Simulation summary

HSE06, corrected for spin-orbit coupling run on TlInP2Se6 (No. 2) (remark: it relaxed far from the starting structure) finished: calculated energy gap = 2.36 eV
HISS run on PrB6 (No. 221), r²SCAN-relaxed geometry (remark: 4f levels left out) finished: calculated energy gap = 0.00 eV
PBE0 run on tetragonal scheelite BiVO4 (No. 88), r²SCAN-relaxed geometry finished: calculated energy gap = 4.00 eV
optB86b-vdW run on perovskite HoCoO3 (remark: 4f levels left out) finished: calculated energy gap = 0.41 eV
B3LYP run on sphalerite-type CdTe finished: calculated energy gap = 1.49 eV; vs measured: band gap 1.5 eV (bulk)
r²SCANh run on pyrite-type OsS2 (No. 205) finished: calculated energy gap = 0.87 eV; vs measured: optical gap 2.0 eV (300 K, direct)
B3LYP run on CoCO3 (R-3c) finished: calculated energy gap = 4.32 eV
HSE06+D3 run on alpha-KNO3 finished: calculated energy gap = 5.10 eV